DFT results

- CoSi2 (space group I4/mcm): HSE06 hybrid DFT formation energy from the elements -0.17 eV per atom; vs observed: CoSi2 (Fm-3m): formation enthalpy -24.6 kcal/mol (298 K)
- Ru2CuAl (space group Pmmm, #47): LAK formation energy from the elements -0.12 eV per atom
- PdCu4Sb (space group F-43m, #216): HSE06 hybrid DFT formation energy from the elements -0.10 eV per atom
- Li2ZnGeS2Se2 (space group C2, #5): MS-PBEl formation energy from the elements -0.83 eV per atom
- Ti4IrCu (space group P4/mmm, #123): DFT-LDA formation energy from the elements -0.41 eV per atom
- IrPtCu6 (space group P4/mmm, #123): WC (remark: doubtful: it includes the strain energy of another functional's geometry) formation energy from the elements 0.01 eV per atom
- CoSnSb (space group F-43m, #216): GGA-PBEsol formation energy from the elements -0.10 eV per atom
- CsKBi2O4 (space group C2, #5): r²SCAN+D3(BJ) formation energy from the elements -1.48 eV per atom
- MgSnN2 (space group I-42d): r2SCAN meta-GGA formation energy from the elements -0.48 eV per atom
- SrCaCu2Si2 (space group P4mm, #99): r2SCAN meta-GGA formation energy from the elements -0.38 eV per atom
- NaBe4As3 (space group R-3m, #166): PET-OMat-S (machine-learned potential) formation energy from the elements -0.21 eV per atom
- Cd3Ga3Sb3SeS2 (space group Cm, #8): r²SCAN+rVV10+SOC formation energy from the elements -0.49 eV per atom
- InGa4As3Sb2 (space group R3m, #160): r2SCAN meta-GGA formation energy from the elements -0.32 eV per atom
- HgCd2Se3 (space group Cc): BEEF-vdW formation energy from the elements -0.44 eV per atom
- BiP3S6 (space group P21/m, #11): DFT-LDA (remark: doubtful: it includes the strain energy of another functional's geometry) formation energy from the elements -0.19 eV per atom
- Au2SnSSe2 (space group Cmc21, #36): r²SCAN+D3(BJ)-ATM (remark: doubtful: it includes the strain energy of another functional's geometry) formation energy from the elements -0.19 eV per atom